First-principles data

Compound	Symmetry	Case	Method	Remark	Shortest interatomic distance to B at the core in charge state -1 [angstrom]	Löwdin atomic charge of B at the dislocation core (defect charge state -1) [e]	Distance r from the core center, most stable site, charge state -1 [angstrom]	ΔV/V (Voronoi) of its most favorable site in the clean core (q = -1) [%]
SiC	F-43m	B on C's site at the Si core of the Lomer edge dislocation, Burgers vector 1/2⟨110⟩, line along ⟨110⟩, glide plane (001), core structure: 5/7 ring, one defect per 12.3 Å of line	r2SCAN meta-GGA	the crystal between the cell's cores is strongly sheared	1.99	-0.94	1.2	32.7